DFT results

Task: estimate the r2SCAN+rVV10 result for BaHf4N6(130) [Cmcm, #63].
Answer: surface energy 1.4 J/m2